Ac₂Sn₂O₇ [Fd3̄m] was studied in DFT-r2SCAN, where its energy of formation equals -2.76 eV per atom.
Ba₂ThC₆ [C2/c] was studied in r²SCAN+rVV10, where its energy of formation equals -0.20 eV per atom.
Within DFT-r2SCAN, MgZnO₂ [Pmmn] is found to have an energy of formation of -2.25 eV per atom.
Within r²SCAN+rVV10, TlNbOBr₄ [C2] is found to have an energy of formation of -1.42 eV per atom.
CsLiSc₂O₄ [R3m] was studied in DFT-r2SCAN, where its energy of formation equals -2.96 eV per atom.
Within DFT-r2SCAN, YRhSi [Pnma] is found to have an energy of formation of -1.11 eV per atom.
Within DFT-r2SCAN, Cd2Ta2O7 [Fd-3m] is found to have an energy of formation of -2.50 eV per atom.
Within r²SCAN+rVV10, CoIrCl₆ [C2/c] is found to have an energy of formation of -0.86 eV per atom.
RbTa₃SnSb₄ [P6/mmm] was studied in r²SCAN+rVV10, where its energy of formation equals -0.26 eV per atom.
Within vdW-DF-cx, GeCl₄ [P2₁/c] is found to have an energy of formation of -1.06 eV per atom.
Within DFT-r2SCAN, Zr₃Nb₂GaSi₃ [P6₃/mcm] is found to have an energy of formation of -0.77 eV per atom.
Within r²SCAN+rVV10, CdAl₂SiSe₆ [C2] is found to have an energy of formation of -0.79 eV per atom.